Computed values

- TaKTe2 (P63/mmc, No. 194), temperature: 300, doping: 19: a constant relaxation time in r²SCAN n-type Seebeck coefficient S (10¹⁹ cm⁻³, 300 K, CRTA) -458 μV K⁻¹, CRTA Seebeck coefficient α at n_h = 10¹⁹ cm⁻³ and T = 300 K 369 μV K⁻¹
- TaAu3Te4 (P-43m, No. 215), temperature: 300, bands: hse06, doping: 19: Boltzmann transport at a constant relaxation time (r²SCAN's bands fitted to HSE06's, with spin-orbit coupling) n-type Seebeck coefficient S (10¹⁹ cm⁻³, 300 K, CRTA) -539 μV K⁻¹, conductivity mass of electrons (n = 10¹⁹ cm⁻³, T = 300 K) 2.64 m0, N_v*K* for 10¹⁹ electrons/cm³ at T = 300 K 4.0, maximum n-type power factor at 300 K (τ = 10 fs) 23.1 μW/(cm K²), doping-optimised n-type power factor along the most favourable axis at 300 K for a 10 fs scattering time 23.1 μW/(cm K²), thermoelectric power factor (PF) anisotropy ratio, best/worst axis, with electron doping optimized for the best axis (T = 300 K) 1.0
- AuZnPS4 (I-4, No. 82), temperature: 300, doping: 19: a constant relaxation time in r²SCAN with spin-orbit coupling n-type Seebeck coefficient S (10¹⁹ cm⁻³, 300 K, CRTA) -156 μV K⁻¹, CRTA Seebeck coefficient α at n_h = 10¹⁹ cm⁻³ and T = 300 K 444 μV K⁻¹
- ordered AuBr0.5Cl0.5 (I41md, No. 109), temperature: 300, doping: 19: a constant relaxation time in r²SCAN n-type Seebeck coefficient S (10¹⁹ cm⁻³, 300 K, CRTA) -115 μV K⁻¹, CRTA Seebeck coefficient α at n_h = 10¹⁹ cm⁻³ and T = 300 K 293 μV K⁻¹
- BeICl (C2/c, No. 15), temperature: 300, bands: hse06, doping: 19: Boltzmann transport at a constant relaxation time (r²SCAN's bands fitted to HSE06's, with spin-orbit coupling) n-type Seebeck coefficient S (10¹⁹ cm⁻³, 300 K, CRTA) -249 μV K⁻¹, conductivity mass of electrons (n = 10¹⁹ cm⁻³, T = 300 K) 0.47 m0, N_v*K* for 10¹⁹ electrons/cm³ at T = 300 K 1.7, maximum n-type power factor at 300 K (τ = 10 fs) 5.1 μW/(cm K²), doping-optimised n-type power factor along the most favourable axis at 300 K for a 10 fs scattering time 7.6 μW/(cm K²), thermoelectric power factor (PF) anisotropy ratio, best/worst axis, with electron doping optimized for the best axis (T = 300 K) 57.5
- NbCl5 (C2/m), temperature: 300, bands: hse06, doping: 19: Boltzmann transport at a constant relaxation time (r²SCAN's bands fitted to HSE06's, with spin-orbit coupling) n-type Seebeck coefficient S (10¹⁹ cm⁻³, 300 K, CRTA) -481 μV K⁻¹, conductivity mass of electrons (n = 10¹⁹ cm⁻³, T = 300 K) 3.48 m0, N_v*K* for 10¹⁹ electrons/cm³ at T = 300 K 1.3, maximum n-type power factor at 300 K (τ = 10 fs) 8.6 μW/(cm K²), doping-optimised n-type power factor along the most favourable axis at 300 K for a 10 fs scattering time 14.7 μW/(cm K²), thermoelectric power factor (PF) anisotropy ratio, best/worst axis, with electron doping optimized for the best axis (T = 300 K) 8.9